Computed values

When CrRh4 [I4/m] is calculated with DFT (LDA) (remark: doubtful: it includes the strain energy of another functional's geometry), the E_f is 0.0 eV/atom.
We ran DFT (PBEsol) on AgK₅O₂Po [P4/mmm] and found that its E_f is -1.0 eV/atom.
When AsGa₂Sb [Imm2] is calculated with PBEsol+D3 (remark: doubtful: it includes the strain energy of another functional's geometry), the E_f is -0.1 eV/atom.
When Ge₃SiTa₄Zr₄ [Pm] is calculated with r2SCAN+SOC, the E_f is -0.7 eV/atom.
We ran DFT (PBEsol) on CHfN₄Nb₄ [R3m] and found that its E_f is -1.3 eV/atom.
We ran DFT (r2SCAN) on BiFe₂NSbSr₂ [Cm] (remark: doubtful: it includes the strain energy of another functional's geometry) and found that its E_f is -0.6 eV/atom.
We ran DFT (LDA) on Cu₅PdSn₂ [Pmm2] (remark: doubtful: it includes the strain energy of another functional's geometry) and found that its E_f is -0.1 eV/atom.
When Co₂FeNi [I-4m2] is calculated with DFT (PBEsol), the E_f is 0.0 eV/atom.